With r2SCAN on r2SCAN+rVV10 geometries, we obtain for intact adsorbed EtSH on pristine copper (111) substrate (coverage 1.14 per nm²) a work function with the adsorbate of 3.80 eV.
With LAK with a full core hole on r2SCAN geometries, we obtain for an O atom (of a hydroxyl; neighbours Zn at 1.93 Å (which has 4 O), Zn at 2.07 Å (4 O), In at 2.43 Å (5 O); H at 0.979 Å; 0.98 Å from the defect) at interstitial H (charge +1; as a hydroxyl; nearest metals Zn at 2.4 Å, Zn at 2.5 Å, In at 2.8 Å, Ga at 3.0 Å and In at 3.1 Å) in amorphous In-Ga-Zn oxide (In:Ga:Zn = 2:1:2) (1 eV broadening, energy scale calibrated to ZnO's measured peak) (remark: not checked against measurements; a learned potential made the glass) a peak cross-section of the O K-edge absorption (1st of 2 peaks) of 1.47 Mb and a peak cross-section of the O K-edge absorption (2nd of 2 peaks) of 0.39 Mb.
Calculations on an O atom (bonded to 1 In, 1 Ga and 1 Zn at 1.82 to 2.08 Å) in amorphous multicomponent oxide with In, Ga and Zn cations in a mole ratio of 2:2:1 (defect-free, quenched sample 5) with LAK on r2SCAN geometries (remark: such values missed their lab check; a learned potential made the glass) yield a quadrupole coupling C_Q of ¹⁷O of 4.60 MHz.
Calculations on acid-promoted hydrolysis of the Si–C linkage in Si(OH)3–CH2SiH3 (model compound for SiC or SiCO) with aqueous H3O⁺ (4 further explicit waters, etchant at 1 mol/L, direct path with no adduct) with ωB97M-V/SMD//B3LYP-D4 (remark: this method missed its lab check; the change with temperature is unreliable; probably too high, as the hydronium must stay beside the bond) yield a Gibbs energy barrier at 80 °C (largest rise from the reactants or any minimum reached first) of 172.0 kJ/mol, a log10 of the Eyring rate per bond in s⁻¹ (80 °C, 1 mol/L of etchant) of -12.6, a Gibbs energy barrier at 160 °C (largest rise from the reactants or any minimum reached first) of 188.3 kJ/mol and a log10 of the Eyring rate per bond in s⁻¹ (160 °C, 1 mol/L of etchant) of -9.8.
Calculations on the band of the bend of OH bonded to three Mg and Mo (the lower in wavenumber of 2 such; one mode per cell) at the reacting site after the step O-H* + MoO2Cl2 → O-MoO2Cl* + HCl on hydroxylated MgO(111), with 13.1 bridging OH per nm² (0.9 nm² cell) with r2SCAN+rVV10 (remark: not checked against measurements; the product may have lower forms) yield an infrared intensity (per cell, field normal to the surface) of 0.0 km/mol.
With transition-state theory on rev-vdW-DF2//r2SCAN+rVV10, we obtain for tricarbonyl(trimethylenemethane)ruthenium adsorbed on a full inhibitor layer of acetic acid (bound by AcOH → C2H3O2* + ½ H2; 6.8 per nm²), less one molecule per cell, on bare Co(0001) (1.47 nm² cell) (remark: not checked against measurements; with estimated vibrations) a log10 of the rate constant of molecular desorption in s⁻¹ (150 °C) of 11.7 and a log10 of the rate constant of molecular desorption in s⁻¹ (250 °C) of 12.8.
With r2SCAN+rVV10, we obtain for the reaction Cl(surface) + 1/2 F2(g) → F(surface) + 1/2 Cl2(g) on Si(100)(2×1)-Cl (one Cl atop each dimer atom) with 1.7 F per nm² substituted for Cl (1.18 nm² cell) (remark: this method missed its lab check on metals) a mean reaction energy (from zero up to this coverage) of -2.03 eV.
Calculations on gaseous Co(NMe2) (name: (dimethylamido)cobalt) with ωB97M-V//ωB97X-D3(BJ) (remark: not checked against measurements; a ground state's spin is unsure; spin-contaminated) yield an adiabatic ionization energy of 6.74 eV, a vertical electron affinity of 0.70 eV and an adiabatic electron affinity of 0.90 eV.
Calculations on the etch step *Zr + *OH + HBr(g) → *Zr-Br + H2O(g) (HBr turning OH into H2O) on hydroxylated monoclinic ZrO2(001), with 7.5 bridging OH per nm² (1.07 nm² cell) with rev-vdW-DF2//r2SCAN+rVV10 (remark: not checked against measurements; no saddle was found) yield an overall barrier (largest rise from any state to a later one, desorption included) of 1.10 eV.
With PBE0-D3(BJ)/SMD//B3LYP-D4, we obtain for silicon–hydrogen bond hydrolysis by liquid water for silicon modeled as a Si(SiH3)(OH)2-H cluster (3 further explicit waters, in pure water, associative path) (remark: this method missed its lab check; the change with temperature is unreliable) a log10 of the Eyring rate per bond in s⁻¹ (80 °C, in pure water) of -1.0 and a log10 of the Eyring rate per bond in s⁻¹ (160 °C, in pure water) of -0.1.
Calculations on a Ga atom (bonded to 4 O; 2.04 Å from the defect) at an O vacancy (charge +2; the missing O was bonded to 2 In and 1 Ga; nearest metals Ga at 2.0 Å, In at 2.4 Å, Zn at 2.8 Å, Ga at 2.8 Å and In at 2.8 Å) in underdense amorphous InGaZnO4 of density 4.75 g/cm³ with DFT-r2SCAN (remark: not checked against measurements; a learned potential made the glass; includes a lasting rearrangement of the glass; without the cell's charged background, about 0.2 eV higher per unit of positive charge; with the core hole its sign may differ) yield an initial-state Ga 1s binding-energy shift (relative to its element's mean in the defect-free film) of 0.12 eV and an initial-state Ga 1s binding-energy shift (relative to the same atom without the defect) of 0.15 eV.
Calculations on 1,3-dimethylimidazol-2-ylidene adsorbed on amorphous Si3N4 with 4.3 NH2 and 4.3 NH per nm² (coverage 0.86 per nm², intact) with r2SCAN+rVV10 (remark: one small patch, and a learned potential made the glass; the surface is metastable, as it has a lower form) yield a deformation energy of the surface of 0.16 eV, a deformation energy of the adsorbate of 0.02 eV, an interaction energy of the deformed adsorbate and surface of -1.08 eV and a nonlocal dispersion term of the adsorption energy of -0.42 eV.
With r2SCAN+rVV10, we obtain for a C atom (bonded to 2 H, N and C; one of 2 alike) of intact adsorbed SiH3(NEt2) on OH-terminated amorphous Al2O3 (7.2 OH nm⁻²) (coverage 0.90 per nm²) (remark: one small patch, and a learned potential made the glass; the surface is metastable, as it has a lower form) a bond length C-H of 1.09 Å, a bond length C-N of 1.51 Å, a bond length C-C of 1.52 Å and a height above the adsorbate-free surface's top heavy atom of 0.7 Å.
With ωB97M-V//PBE0-D3(BJ), we obtain for the gas-phase reaction IrHF5 → IrF4 + HF (remark: not checked against measurements) a reaction enthalpy at 298 K of -211.8 kJ/mol, a Gibbs energy of reaction at 298 K and 1 bar of -254 kJ/mol, a Gibbs energy of reaction at 500 K and 1 bar of -282 kJ/mol and a Gibbs energy of reaction at 700 K and 1 bar of -310 kJ/mol.
Calculations on the gas-phase ligand exchange IrF6 + AlI3 → IrF5I + AlFI2 with collision theory for hard spheres 5 Å across (remark: not checked against measurements; no saddle was found, and the real rate may be far lower; one step's saddle wasn't found in DFT) yield a log10 of an upper bound on the rate constant in cm³ molecule⁻¹ s⁻¹ (100 °C, high-pressure limit) of -9.8, a log10 of an upper bound on the rate constant in cm³ molecule⁻¹ s⁻¹ (200 °C, high-pressure limit) of -9.7, a log10 of an upper bound on the rate constant in cm³ molecule⁻¹ s⁻¹ (300 °C, high-pressure limit) of -9.7 and a log10 of an upper bound on the rate constant in cm³ molecule⁻¹ s⁻¹ (400 °C, high-pressure limit) of -9.6.
With rev-vdW-DF2//r2SCAN+rVV10, we obtain for the reaction HfCp(NMe2)3 → C11H22HfN3* + H* (by C-H scission; HfCp(NMe2)3 = (cyclopentadienyl)tris(dimethylamido)hafnium) at a full inhibitor layer of iodoethane (bound by EtI → C2H4* + I* + ½ H2; 2.5 per nm²) on clean (0001) surface of ruthenium (1.57 nm² cell) (remark: not checked against measurements; an unconfirmed saddle) a transition-state energy (relative to the separated reactants) of 0.08 eV, an activation barrier (from the adsorbed state) of 0.83 eV and a shift of the transition-state energy by the inhibitor (inhibited less uninhibited surface, each at its best site) of 2.42 eV.
Calculations on a shorted MIM structure with rhodium-terminated RhAl(001) plates and a (001)-oriented P4mm PbTiO3 insulator (16 cation planes thick, ending in TiO2 below and PbO above, CsCl-type RhAl strained to fit the film, abrupt single-domain model, at the top electrode) with PBEsol with a finer k-mesh on r2SCAN+rVV10 geometries (remark: the same calculation in r2SCAN+rVV10 missed its lab check; the electrode is strained by up to 7.8%; carriers spilled into the film in r2SCAN+rVV10, so barriers and fields reflect a pinned band edge, not the interface; includes any change in the interface's bonding) yield a change in the electron barrier on polarization switching (pointing away from the electrode minus toward it) of 0.14 eV.
Calculations on w-BeO:Mg with Mg at 50% of cation sites (stress-free, one quasi-random Be24Mg24O48 cell) with r2SCAN+rVV10 yield a density of 2.988 g/cm³, an effective polar phonon frequency (perpendicular to c) of 527 cm-1 and an effective polar phonon frequency (along c) of 445 cm-1.
Calculations on a Si dangling bond (backed by three Si, a centre of the Pb family) near the interface of SiO2 on (110) silicon (0.8 Å into the Si from interface 2, total charge 0, reaction: Si• + H2 → Si-H + H) with DFT-HSE06 (remark: one path at one site in one model; the released atom ends up bonded, not free; this method missed its lab check) yield a forward barrier of 1.01 eV, a reverse barrier of 0.35 eV and a reaction energy (final less initial state) of 0.66 eV.
Calculations on SrAg5 [P6/mmm] (r2SCAN structure) with DFT-PBEsol yield a ballistic conductance per area (across the (0001) plane) of 0.743 ×10¹⁵ S/m², a ballistic conductance per area (across the (10-10) plane) of 0.533 ×10¹⁵ S/m², a ballistic conductance per area (across the (11-20) plane) of 0.548 ×10¹⁵ S/m² and a ballistic conductance per area (across the (10-11) plane) of 0.697 ×10¹⁵ S/m².
With ωB97M-V//ωB97X-D3(BJ), we obtain for the gas-phase dissociative ionization e⁻ + HfF4(PMe3) → HfF4⁺ + PMe3 + 2 e⁻ (remark: not checked against measurements) a thermochemical threshold energy at 0 K of 14.93 eV.
With HSE06 on r2SCAN geometries, we obtain for a Zn atom (neighbours O at 1.95, 1.97 and 2.01 Å; nearest metal Zn at 3.08 Å; 1.95 Å from the defect) with the most spin in its sphere at an O vacancy (charge +1; the missing O was bonded to 3 Zn; nearest metals Zn at 1.9 Å, Zn at 1.9 Å, Zn at 2.5 Å, Zn at 3.0 Å and Zn at 3.0 Å) in amorphous multicomponent oxide with In, Ga and Zn cations in a mole ratio of 1:1:4 (remark: not checked against measurements; a learned potential made the glass; it may ionize in a larger cell; the isotropic part lacks core polarization; this form is never the stable one in HSE06) an isotropic ⁶⁷Zn hyperfine coupling of 287 MHz, a principal ⁶⁷Zn hyperfine value (smallest in size) of 279 MHz, a principal ⁶⁷Zn hyperfine value (middle in size) of 280 MHz and a principal ⁶⁷Zn hyperfine value (largest in size) of 303 MHz.
With B2GP-PLYP-D3(BJ)//ωB97X-D3(BJ), we obtain for the gas-phase ion-pair formation e⁻ + HfCpMe → HfMe⁺ + Cp⁻ + e⁻ (remark: not checked against measurements) a thermochemical threshold energy at 0 K of 9.01 eV.
With HISS, we obtain for interstitial O near the interface of HfO2/SiO2 on Si(001) (0.6 Å into the Si from interface 1, the upper (001) face of Si against SiO2, bonded to 2 Si at charge 0, bonded to 2 Si at charge -2) (remark: one site in one model; shallow levels aren't counted) a stable charge across the gap of Si of 0.00 e.
With r2SCAN with HSE06 band edges, we obtain for the As_O defect in tetragonal rutile tin dioxide (remark: a further charge may be stable; a lower state may be missing; this method missed its lab check) a lowest stable charge of 0.00 e.
Calculations on the Ga + Se system (two neutral atoms in free space) (lowest electronic state found, relative to the separate atoms) with scalar-relativistic ωB97M-V (remark: not checked against measurements) yield an interaction energy (0.6 Å apart) of 935.7 eV, an interaction energy (0.7 Å apart) of 543.7 eV, an interaction energy (0.8 Å apart) of 305.3 eV, an interaction energy (0.9 Å apart) of 178.7 eV, an interaction energy (1 Å apart) of 108.8 eV and an interaction energy (1.1 Å apart) of 68.03 eV.
With ωB97M-V//ωB97X-D3(BJ), we obtain for the gas-phase dissociation In(allyl)Me2⁻ (rearranged) → InMe2⁻ + allyl (remark: not checked against measurements) a dissociation energy at 0 K of 1.32 eV.
Calculations on tetragonal (P42/nmc) HfO2 co-doped with 6.25 at.% Sc and 3.12 at.% W (cation basis) (stress-free, one quasi-random Hf29Sc2WO64 cell) with r2SCAN+rVV10 yield a volume per cation site of 32.94 Å³.
Calculations on an ordered alloy with Sb on 1 of 4 As sites in GaAs (gallium arsenide) [F-43m] (neutral Ga4As3Sb cell of symmetry P-43m, in tension along [111], other stresses relaxed) with DFT-r2SCAN yield a transverse strain (perpendicular to the load and to [1-10], at 15% tensile strain) of -1.4 %, a transverse strain (perpendicular to the load and to [1-10], at 16.2% tensile strain) of -1.4 % and a transverse strain (perpendicular to the load and to [1-10], at 17.5% tensile strain) of -1.3 %.
Calculations on an O atom (neighbours In at 2.09 Å (which has 4 O), Zn at 2.22 Å (5 O), In at 2.22 Å (5 O), In at 2.28 Å (6 O)) in amorphous multicomponent oxide with In, Ga and Zn cations in a mole ratio of 4:1:1 (defect-free, quenched sample 4, 1 eV broadening, energy scale calibrated to ZnO's measured peak) with r2SCAN with a full core hole (remark: not checked against measurements; a learned potential made the glass) yield a peak cross-section of the O K-edge absorption (1st of 2 peaks) of 1.21 Mb and a peak cross-section of the O K-edge absorption (2nd of 2 peaks) of 0.33 Mb.
With HSE06-D3(BJ)//r2SCAN+rVV10, we obtain for the reaction [C6H5N]H* + MoO2Cl2 → [C6H5N]MoOCl2(OH)* at a full inhibitor layer of aniline (bound by aniline + OH* → C6H6N* + H2O; 3.9 per nm²) on amorphous Ta2O5 surface with an OH density of 4.7 nm⁻² (1.27 nm² cell) (remark: not checked against measurements; one patch of a glass that a learned potential made; the slab has a lower form) a transition-state energy (relative to the separated reactants) of 0.67 eV, an activation barrier (from the adsorbed state) of 1.34 eV and a reaction energy (from the separated reactants to the adsorbed products) of 0.40 eV.
With PBEsol ΔSCF on r2SCAN+rVV10 geometries, we obtain for a surface W atom (bonded to 10 W, and to C and Ru of the adsorbate; 0.1 Å above the adsorbate-free surface's top heavy atom) beside reacted tricarbonyl(1,3-cyclohexadiene)ruthenium (split into C8H8O2Ru (on W) and CO (on W)) on pristine tungsten (110) substrate (coverage 0.88 per nm²) (remark: its lab check passed, but had no case like this; other products may be lower) a core-level W 4f7/2 binding energy (from the Fermi level, calibrated to one measured line) of 31.37 eV and a core-level W 4f7/2 binding-energy shift (relative to the substrate's own line) of -0.02 eV.